DFT results

At the DFT-PBE level, a (110)-oriented fcc Co surface (thickness t = 4.9 Å) (remark: doubtful) shows a vacuum work function of 4.54 eV. In experiments on Co (fcc, Fm-3m), the work function is 5 eV.

According to DFT-PBE, a neutral missing oxygen atom (V<sub>O</sub>) in stishovite (SiO<sub>2</sub>) [P4<sub>2</sub>/mnm, #136] (-3.6% biaxial strain in the (001) plane, 24-atom supercell) has an average outward displacement of the defect's nearest neighbors of -0.088 Å and a largest displacement magnitude among host-lattice atoms of 0.154 Å.

According to DFT-r2SCAN, a (101)-oriented slab of TiSb<sub>2</sub> (thickness ≈ 11 Å, Al substituted for the outermost Sb) has a vacuum work function of 4.07 eV.

At the DFT (LDA) level, trigonal PtKS<sub>6</sub>I [P312, #149] (remark: doubtful: the average over energy may be far from the value at the Fermi level itself, and can even change the other way) shows an electronic density of states near the Fermi level (within about 0.2 eV) of 0.797 states/eV per atom.

At the DFT-PBE level, a (010)-oriented orthorhombic ordered Zr<sub>0.5</sub>Ti<sub>0.5</sub>Si surface [Pmc2<sub>1</sub>, #26] (thickness t = 15.5 Å) shows a mean NN distance of 2.534 Å, an extent of the slab's atomic coordinates along the surface normal of 14.51 Å and a shortest interatomic distance of 2.392 Å.

At the TPSS level, cubic BiRuY [F-43m, #216] shows an electronic density of states near the Fermi level (within about 0.4 eV) of 1.130 states/eV per atom.

According to DFT-PBE, orthorhombic Ga<sub>6</sub>Al<sub>2</sub>CaBa [C222, #21] has an electronic density of states near the Fermi level (within about 0.4 eV) of 0.279 states/eV per atom.

At the PBE0@PBE level, Mg₂GaAlIn₂O₈ [Pm] shows a calculated band-gap energy of 4.42 eV.